First-principles data

r2SCAN+U gives MnPb2SiO6 in P21 an energy of formation of -2.00 eV per atom.

HSE gives Pb3TlSrCs3 in Cmc21 a computed least direct gap of 0.93 eV.

an independent-particle absorption spectrum (r2SCAN+rVV10, shifted to HSE06's gap) predicts that NaIn4Br5 in Immm (gap: HSE06, wavelength: 589, thickness: 500) has a computed height of the onset of absorption above the band gap of 0.71 eV, a refractive index at 589 nm of 2.95 and a birefringence at 589 nm of 0.312.

r²SCAN predicts that Pd3Cs2S4 in Fmmm has a computed band gap of 1.54 eV.

r2SCAN+U gives PdNiLi2F6 in I4/mmm an energy of formation of -2.20 eV per atom.

HSE predicts that BiCsO3 in P-31c has a computed least direct gap of 2.46 eV.

GGA-PBE predicts that Hg2SO4 in P2/c has an energy of formation of -0.94 eV per atom. In the lab, it shows a formation enthalpy of -743.58 kJ/mol (298 K).

HSE gives Ba4Ta2O9 in P-3m1 a computed band gap of 4.96 eV.

PBEsol, Reuss's bound at 300 K predicts that Ir5Y2B4 in Fmmm has a Reuss bulk modulus at 300 K by PBEsol of 224.7 GPa.

r²SCAN gives ferroelectric sodium nitrite an electronic permittivity by r2SCAN of 2.19.

r²SCAN predicts that BaZn2SnSb in P4/nmm has a density of 6.47 g/cm³, a cohesive energy of 2.68 eV/atom and a states at Fermi level of 0.242 per eV per atom.

r²SCAN predicts that PtYSi2 in Cmcm has a volume of 18.1 Å³ per atom.

GGA-PBE predicts that SrPtGe3 in I4mm has a volume of 21.2 Å³ per atom.

PET-MAD, anharmonic (SCPH), static frequency at 300 K, on a structure that the potential relaxed and DFT didn't gives Cu2BaTe2 in Pnma (temperature: 300) a static frequency of the lowest optical mode at Γ at 300 K by SCPH in a learned potential of 35 cm⁻¹.

r²SCAN predicts that HfAsO4Cl in C2/c has a net moment of 0.00 μB per atom.

r²SCAN gives Ru3Mn3CaP4 in P-6m2 a net moment of 0.85 μB per atom.